DFT results

Crystal & Case & Theory & Remark & Result \\
\hline
amorphous SiO$_{2}$ with 4.1 OH/nm² & reaction [C4H12NSi]* + Mo(cht)(CO)3 → [C4H12NSi]Mo(cht)(CO)2* + CO (Mo(cht)(CO)3 = tricarbonyl(cycloheptatriene)molybdenum) at a full inhibitor layer of bis(dimethylamino)dimethylsilane (bound by SiMe2(NMe2)2 + H* → SiC4H12N* + C2H7N; 2.1 per nm²), less one molecule per cell,, 1.45 nm² supercell, gas pressure 10 Pa & transition-state theory on optB88-vdW//r2SCAN+rVV10 & not checked against measurements; a lower path may exist; from a constrained structure, not a true saddle; one patch of a glass that a learned potential made; the constraint may raise the top; the reference layer relaxed to a lower form; the slab has a lower form; with estimated vibrations & log10 of the site-normalized net reaction rate in s⁻¹ at 150 °C, with competing channels neglected -14.3; log10 of the site-normalized net reaction rate in s⁻¹ at 250 °C, with competing channels neglected -11.9; log10 of the site-normalized net reaction rate in s⁻¹ at 350 °C, with competing channels neglected -10.2 \\
clean tungsten (110) surface & reaction Hf(NMe2)4 → C8H23HfN4* + H* (by C-H scission; Hf(NMe2)4 = tetrakis(dimethylamido)hafnium) at a full inhibitor layer of 1-hexyne (bound by BuCCH → C6H9* + ½ H2; 5.4 per nm²), 1.48 nm² supercell, gas pressure 10 Pa & transition-state theory on r2SCAN+rVV10 & not checked against measurements; from a constrained structure, not a true saddle; the final products' energy is unknown; with estimated vibrations & log10 of the site-normalized net reaction rate in s⁻¹ at 150 °C, with competing channels neglected -53.3; log10 of the site-normalized net reaction rate in s⁻¹ at 250 °C, with competing channels neglected -44.4; log10 of the site-normalized net reaction rate in s⁻¹ at 350 °C, with competing channels neglected -38.4 \\
amorphous HfO2 with 6.7 OH per nm² & reaction O-H* + SnCl4 → O-SnCl3* + HCl, 1.19 nm² cell, gas at 10 Pa & transition-state theory on r2SCAN+rVV10 & this method missed its lab check on sticking probabilities; a lower path may exist; one patch of a glass that a learned potential made; the saddle may be that of another motion & log10 of the site-normalized net reaction rate in s⁻¹ at 150 °C, with competing channels neglected -3.3; log10 of the site-normalized net reaction rate in s⁻¹ at 250 °C, with competing channels neglected 0.0; log10 of the site-normalized net reaction rate in s⁻¹ at 350 °C, with competing channels neglected 2.2; log10 of the site-normalized net reaction rate in s⁻¹ at 450 °C, with competing channels neglected 3.6 \\
amorphous Al$_{2}$O$_{3}$ with 7.2 OH/nm² & reaction Ru(tmm)(CO)3 → Ru(tmm)(CO)2* + CO (Ru(tmm)(CO)3 = tricarbonyl(trimethylenemethane)ruthenium) at a full inhibitor layer of ethanol (bound by EtOH + OH* → C2H5O* + H2O; 5.4 per nm²), less one molecule per cell,, 1.11 nm² supercell, gas pressure 10 Pa & transition-state theory on HSE06-D3(BJ)//r2SCAN+rVV10 & not checked against measurements; a product has no bond to the surface, and might desorb; no saddle was found; one patch of a glass that a learned potential made; the products lie above the transition state; the slab has a lower form; with estimated vibrations & log10 of the site-normalized net reaction rate in s⁻¹ at 150 °C, with competing channels neglected -22.4; log10 of the site-normalized net reaction rate in s⁻¹ at 250 °C, with competing channels neglected -18.0; log10 of the site-normalized net reaction rate in s⁻¹ at 350 °C, with competing channels neglected -14.9 \\
clean ruthenium (0001) surface & reaction Hf(NEtMe)4 → C12H31HfN4* + H* (by C-H scission; Hf(NEtMe)4 = tetrakis(ethylmethylamido)hafnium) at a full inhibitor layer of bis(dimethylamino)dimethylsilane (bound by SiMe2(NMe2)2 → SiC6H17N2* + ½ H2; 1.9 per nm²), 1.57 nm² supercell, gas pressure 10 Pa & transition-state theory on optB88-vdW//r2SCAN+rVV10 & not checked against measurements; assumes that the H is carried off; the inhibitors move aside, over an unknown barrier; with estimated vibrations & log10 of the site-normalized net reaction rate in s⁻¹ at 150 °C, with competing channels neglected -9.2; log10 of the site-normalized net reaction rate in s⁻¹ at 250 °C, with competing channels neglected -8.8; log10 of the site-normalized net reaction rate in s⁻¹ at 350 °C, with competing channels neglected -8.5 \\
clean molybdenum (110) surface & reaction HfI4 → HfI3* + I*, 1.12 nm² supercell, gas pressure 10 Pa & transition-state theory on rev-vdW-DF2//r2SCAN+rVV10 & this method missed its lab check on sticking probabilities; no saddle was found; the path is probably at a poor site; the product can fall back, so it assumes a further step that takes 1 s & log10 of the site-normalized net reaction rate in s⁻¹ at 150 °C, with competing channels neglected -4.1; log10 of the site-normalized net reaction rate in s⁻¹ at 250 °C, with competing channels neglected -3.4; log10 of the site-normalized net reaction rate in s⁻¹ at 350 °C, with competing channels neglected -2.8; log10 of the site-normalized net reaction rate in s⁻¹ at 450 °C, with competing channels neglected -2.4 \\
amorphous Si$_{3}$N$_{4}$ film surface with NH$_{2}$ and NH site densities of 4.3 and 4.3 nm⁻², respectively & reaction N-H* + Hf(NEtMe)4 → N-Hf(NEtMe)3* + HNEtMe (Hf(NEtMe)4 = tetrakis(ethylmethylamido)hafnium) at a full inhibitor layer of acetic acid (bound by AcOH + NH2* → C2H3O2* + NH3; 4.3 per nm²), less one molecule per cell,, 1.16 nm² supercell, gas pressure 10 Pa & transition-state theory on r2SCAN+rVV10 & not checked against measurements; crowded by its periodic images; its edge-sharing tetrahedra may be unusually reactive; one patch of a glass that a learned potential made; the slab has a lower form; with estimated vibrations & log10 of the site-normalized net reaction rate in s⁻¹ at 150 °C, with competing channels neglected -6.4; log10 of the site-normalized net reaction rate in s⁻¹ at 250 °C, with competing channels neglected -6.2; log10 of the site-normalized net reaction rate in s⁻¹ at 350 °C, with competing channels neglected -6.1 \\
pristine (100) surface of TiN & reaction [CHO2]* + MoCl5 → Cl* + [CHO2]MoCl4* at a full inhibitor layer of HCOOH (bound by HCOOH → CHO2* + ½ H2; 5.6 per nm²), 1.78 nm² supercell, gas pressure 10 Pa & transition-state theory on optB88-vdW//r2SCAN+rVV10 & not checked against measurements; each molecule is taken to wait as the bound ion; from a constrained structure, not a true saddle; its electronic state is in doubt; the adsorbed precursor is ionized, so this holds only at about one per cell; the product can fall back, so it assumes a further step that takes 1 s; with estimated vibrations & log10 of the site-normalized net reaction rate in s⁻¹ at 250 °C, with competing channels neglected -3.7; log10 of the site-normalized net reaction rate in s⁻¹ at 400 °C, with competing channels neglected -6.2; log10 of the site-normalized net reaction rate in s⁻¹ at 550 °C, with competing channels neglected -7.8 \\
amorphous Ta$_{2}$O$_{5}$ with 4.7 OH/nm² & reaction Ru(tmm)(CO)3 → Ru(tmm)(CO)2* + CO (Ru(tmm)(CO)3 = tricarbonyl(trimethylenemethane)ruthenium) at a full inhibitor layer of acetic acid (bound by AcOH + OH* → C2H3O2* + H2O; 3.9 per nm²), 1.27 nm² supercell, gas pressure 10 Pa & transition-state theory on ωB97M-V//r2SCAN+rVV10 & not checked against measurements; an unconfirmed saddle; one patch of a glass that a learned potential made; the reference layer relaxed to a lower form; the separated products may be too high; the slab has a lower form; with estimated vibrations & log10 of the site-normalized net reaction rate in s⁻¹ at 150 °C, with competing channels neglected -8.4; log10 of the site-normalized net reaction rate in s⁻¹ at 250 °C, with competing channels neglected -6.9; log10 of the site-normalized net reaction rate in s⁻¹ at 350 °C, with competing channels neglected -5.8 \\
Si$_{0.5}$Ge$_{0.5}$(100)-2×1 surface with one hydrogen atom bonded to each end of every dimer & reaction Ge-H* + PCl3 → Ge-Cl* + PHCl2, 1.22 nm² supercell, gas pressure 10 Pa & transition-state theory on rev-vdW-DF2//r2SCAN+rVV10 & this method missed its lab check on sticking probabilities; a lower path may exist; one random arrangement of the alloy & log10 of the site-normalized net reaction rate in s⁻¹ at 150 °C, with competing channels neglected -9.5; log10 of the site-normalized net reaction rate in s⁻¹ at 250 °C, with competing channels neglected -7.7; log10 of the site-normalized net reaction rate in s⁻¹ at 350 °C, with competing channels neglected -6.4; log10 of the site-normalized net reaction rate in s⁻¹ at 450 °C, with competing channels neglected -5.4 \\
amorphous WO$_{3}$ with an OH density of 4.1 nm⁻², as a model of native W oxide & reaction O-H* + HfCpCl3 → O-HfCl3* + CpH (HfCpCl3 = trichloro(cyclopentadienyl)hafnium), 1.46 nm² supercell, gas pressure 10 Pa & transition-state theory on rev-vdW-DF2//r2SCAN+rVV10 & this method missed its lab check on sticking probabilities; one patch of a glass that a learned potential made; with estimated vibrations & log10 of the site-normalized net reaction rate in s⁻¹ at 150 °C, with competing channels neglected 0.0; log10 of the site-normalized net reaction rate in s⁻¹ at 250 °C, with competing channels neglected -0.5; log10 of the site-normalized net reaction rate in s⁻¹ at 350 °C, with competing channels neglected -0.8; log10 of the site-normalized net reaction rate in s⁻¹ at 450 °C, with competing channels neglected -0.9 \\
Si(100)-(2×1), with one H on each dimer atom & reaction MoCp2H2 → MoH(C5H5)2* + H* (opening one of the surface's Si-Si bonds; MoCp2H2 = bis(cyclopentadienyl)dihydridomolybdenum), 1.18 nm² cell, gas at 10 Pa & transition-state theory on optB88-vdW//r2SCAN+rVV10 & r2SCAN+rVV10 missed its lab check on sticking probabilities; the product can fall back, so it assumes a further step that takes 1 s & log10 of the site-normalized net reaction rate in s⁻¹ at 150 °C, with competing channels neglected -11.3; log10 of the site-normalized net reaction rate in s⁻¹ at 250 °C, with competing channels neglected -9.4; log10 of the site-normalized net reaction rate in s⁻¹ at 350 °C, with competing channels neglected -9.1; log10 of the site-normalized net reaction rate in s⁻¹ at 450 °C, with competing channels neglected -9.7 \\